DFT (r2SCAN) gives MnIrSe (F-43m, no. 216) a cell volume per atom of 18 Å3/atom.
DFT (r2SCAN) gives Be3B7N7Te3 (P-3, no. 147) a signed distance to the hull of all other phases (positive above) of 40 meV per atom.
DFT (r2SCAN) gives Hf5Zr4N10 (P63/mmc) a formation enthalpy of -1.8 eV atom⁻¹.
DFT (r2SCAN) gives Ni8AuSn4Te8 (P6_3/mmc, no. 194) a formation enthalpy of -0.2 eV atom⁻¹.